Simulation summary

r²SCAN-D4//ωB97X-D3(BJ) predicts that the gas-phase dissociative ionization e⁻ + CoF(NH2) → Co(NH2)⁺ + F + 2 e⁻ (remark: not checked against measurements; an electronic state is unsure) has a 0 K thermochemical threshold energy of 12.77 eV. PBE0-D3(BJ)//ωB97X-D3(BJ) gives the gas-phase dissociative electron attachment e⁻ + SeF5 → SeF4 + F⁻ (remark: not checked against measurements) a 0 K thermochemical threshold energy of -1.92 eV. ωB97M-V//ωB97X-D3(BJ) predicts that the gas-phase dissociative ionization e⁻ + FeCp(CO)2 → Fe(CO)2⁺ + Cp + 2 e⁻ (remark: not checked against measurements) has a 0 K thermochemical threshold energy of 10.11 eV. PBE0-D3(BJ)//ωB97X-D3(BJ) gives the gas-phase dissociative electron attachment e⁻ + MoCl2(NMe2) → MoCl(NMe2)⁻ + Cl (remark: not checked against measurements; a ground state's spin is unsure) a 0 K thermochemical threshold energy of 3.23 eV. PBE0-D3(BJ)//ωB97X-D3(BJ) gives dissociative ionization of gaseous SiF2(NH2) by electron impact to give SiF2 + NH2⁺ + 2 e⁻ (remark: not checked against measurements) a 0 K thermochemical threshold energy of 13.75 eV. CCSD(T)//ωB97X-D3(BJ) predicts that the gas-phase electron-impact dissociative ionization SOCl + e⁻ → O⁺ + SCl + 2e⁻ (remark: not checked against measurements) has a 0 K thermochemical threshold energy of 18.20 eV. ωB97M-V//ωB97X-D3(BJ) gives the gas-phase dissociative ionization e⁻ + InCl3(PMe3) → InCl2(PMe3)⁺ + Cl + 2 e⁻ (remark: not checked against measurements) a 0 K thermochemical threshold energy of 10.39 eV. r²SCAN-D4//ωB97X-D3(BJ) predicts that the gas-phase ion-pair formation e⁻ + CuCp(PF3) → Cu(PF3)⁺ + Cp⁻ + e⁻ (remark: not checked against measurements) has a 0 K thermochemical threshold energy of 8.97 eV. CCSD(T)//ωB97X-D3(BJ) gives the gas-phase dissociative electron attachment e⁻ + SiHClBrI → SiHClBr⁻ + I (remark: not checked against measurements) a 0 K thermochemical threshold energy of 0.60 eV. B2GP-PLYP-D3(BJ)//ωB97X-D3(BJ) gives dissociative electron attachment to gas-phase TeO2(OH)2 forming OH⁻ and TeO2(OH) (remark: not checked against measurements) a 0 K thermochemical threshold energy of 1.06 eV. PBE0-D3(BJ)//ωB97X-D3(BJ) predicts that the gas-phase dissociative electron attachment e⁻ + Se(vinyl)2 → Se(vinyl) + C2H3⁻ (remark: not checked against measurements) has a 0 K thermochemical threshold energy of 2.47 eV. ωB97M-V//ωB97X-D3(BJ) gives the gas-phase ion-pair formation e⁻ + GeCl2(NHMe2) → GeCl(NHMe2)⁺ + Cl⁻ + e⁻ (remark: not checked against measurements) a 0 K thermochemical threshold energy of 6.62 eV. PBE0-D3(BJ)//ωB97X-D3(BJ) predicts that the gas-phase dissociative electron attachment e⁻ + Ir(Me-amd)(C2H4) → Ir(C2H4) + Me-amd⁻ (Me-amd: N,N'-dimethylacetamidinato) (remark: not checked against measurements) has a 0 K thermochemical threshold energy of 2.03 eV. r²SCAN-D4//ωB97X-D3(BJ) predicts that the dissociative attachment process e + InH2Br → H⁻ + InHBr in the gas phase (remark: not checked against measurements) has a 0 K thermochemical threshold energy of 2.09 eV. ωB97M-V//ωB97X-D3(BJ) predicts that the gas-phase dissociative electron attachment e⁻ + Pt(CO)2(NCMe) → Pt(CO)2⁻ + MeCN (NCMe: acetonitrile) (remark: not checked against measurements) has a 0 K thermochemical threshold energy of -0.46 eV. CCSD(T)//ωB97X-D3(BJ) predicts that the reaction SiH2Br2(g) + e⁻ → SiHBr2⁺(g) + H(g) + 2e⁻ (remark: not checked against measurements) has a 0 K thermochemical threshold energy of 11.43 eV. r²SCAN-D4//ωB97X-D3(BJ) predicts that the I-loss channel forming SiI2⁻ in DEA to gaseous SiI3 (remark: not checked against measurements) has a 0 K thermochemical threshold energy of -0.10 eV. B2GP-PLYP-D3(BJ)//ωB97X-D3(BJ) predicts that SiH3⁻ formation from gaseous Al(SiH3)2 by electron-induced ion-pair dissociation, leaving Al(SiH3)⁺ (remark: not checked against measurements) has a 0 K thermochemical threshold energy of 7.71 eV. r²SCAN-D4//ωB97X-D3(BJ) predicts that the gas-phase dissociative ionization e⁻ + GaH(AsH3) → GaH + AsH3⁺ + 2 e⁻ (remark: not checked against measurements) has a 0 K thermochemical threshold energy of 9.96 eV. PBE0-D3(BJ)//ωB97X-D3(BJ) predicts that the gas-phase ion-pair formation e⁻ + BEtCl2 → BCl2⁻ + C2H5⁺ + e⁻ (remark: not checked against measurements) has a 0 K thermochemical threshold energy of 11.24 eV. ωB97M-V//ωB97X-D3(BJ) predicts that the gas-phase ion-pair formation e⁻ + AsHPh → AsPh⁺ + H⁻ + e⁻ (remark: not checked against measurements) has a 0 K thermochemical threshold energy of 9.83 eV. ωB97M-V//ωB97X-D3(BJ) gives dissociative electron capture by gaseous Pt(CO)3 to form the Pt(CO)2⁻ anion and neutral CO (remark: not checked against measurements) a 0 K thermochemical threshold energy of 0.09 eV. ωB97M-V//ωB97X-D3(BJ) predicts that the gas-phase dissociative electron attachment e⁻ + MoO(OMe) → MoO + OCH3⁻ (remark: not checked against measurements) has a 0 K thermochemical threshold energy of 2.99 eV. r²SCAN-D4//ωB97X-D3(BJ) predicts that the reaction ZrCl3(NH2)(g) + e⁻ → ZrCl2(NH2)⁺(g) + Cl(g) + 2e⁻ (remark: not checked against measurements) has a 0 K thermochemical threshold energy of 12.07 eV. B2GP-PLYP-D3(BJ)//ωB97X-D3(BJ) predicts that the gas-phase dissociative electron attachment e⁻ + Si(NEtMe)(OMe)2 → Si(OMe)2 + NEtMe⁻ (remark: not checked against measurements) has a 0 K thermochemical threshold energy of 1.37 eV. B2GP-PLYP-D3(BJ)//ωB97X-D3(BJ) predicts that the gas-phase dissociative electron attachment e⁻ + InMe(OMe)2 → InMe(OMe)⁻ + OCH3 (remark: not checked against measurements) has a 0 K thermochemical threshold energy of 1.38 eV. CCSD(T)//ωB97X-D3(BJ) predicts that the gas-phase dissociative ionization e⁻ + SiHF2Cl → SiHF2 + Cl⁺ + 2 e⁻ (remark: not checked against measurements) has a 0 K thermochemical threshold energy of 17.92 eV. ωB97M-V//ωB97X-D3(BJ) predicts that the gas-phase dissociative electron attachment e⁻ + SnMe3(NC4H8) → SnMe3⁻ + NC4H8 (ligand: pyrrolidino) (remark: not checked against measurements) has a 0 K thermochemical threshold energy of 1.13 eV. PBE0-D3(BJ)//ωB97X-D3(BJ) gives the gas-phase ion-pair formation e⁻ + BF3(OMe2) → BF3⁻ + Me2O⁺ + e⁻ (remark: not checked against measurements) a 0 K thermochemical threshold energy of 10.57 eV. r²SCAN-D4//ωB97X-D3(BJ) predicts that the SiCl3⁺ + O2CH + 2e⁻ channel in electron ionization of gas-phase SiCl3(O2CH) (remark: not checked against measurements) has a 0 K thermochemical threshold energy of 12.53 eV. ωB97M-V//ωB97X-D3(BJ) gives the gas-phase dissociative ionization e⁻ + Ru(dmbd)(CO)2 → Ru(CO)2 + dmbd⁺ + 2 e⁻ (dmbd: 2,3-dimethylbutadiene) (remark: not checked against measurements) a 0 K thermochemical threshold energy of 11.13 eV. B2GP-PLYP-D3(BJ)//ωB97X-D3(BJ) predicts that the gas-phase dissociative ionization e⁻ + CH2C≡CH → C2H + CH2⁺ + 2 e⁻ (parent molecule: propargyl radical) (remark: not checked against measurements) has a 0 K thermochemical threshold energy of 16.59 eV.